Calculated properties

Q: What does DD-RSH-CAM give for a Sn-for-Bi substitution (Sn<sub>Bi</sub>) in Bi<sub>3</sub>GaS<sub>6</sub> (Cmc2<sub>1</sub>) (8b site (0.19, 0.4, 0.07))?
A: The ε(+/-) − E<sub>v</sub> is 1.13 eV and the E<sub>c</sub> − ε(+/-) is 0.99 eV.

Q: What does r²SCAN+rVV10 with HSE06 band edges give for interstitial H (H<sub>i</sub>) in TaTe<sub>4</sub>I (P-1) (remark: further charges may be stable)?
A: The ε(+/-) − E<sub>v</sub> is 0.58 eV and the E<sub>c</sub> − ε(+/-) is 0.09 eV.

Q: What does r²SCAN with HSE06 band edges give for a Cl-for-O substitution (Cl<sub>O</sub>) in Ca<sub>4</sub>Si<sub>2</sub>O<sub>7</sub>F<sub>2</sub> (P2<sub>1</sub>/c) (reduced coordinates (0.3, 0.54, 0.84), position 4e)?
A: The ε(+/-) − E<sub>v</sub> is 5.14 eV and the E<sub>c</sub> − ε(+/-) is 1.31 eV.

Task: estimate the HSE06 hybrid DFT result for a Si-for-B substitution (Si<sub>B</sub>) in Ga<sub>7</sub>BN<sub>8</sub> (Cm).
Answer: ε(+/0) − E<sub>v</sub> 3.40 eV and E<sub>c</sub> − ε(+/0) 0.03 eV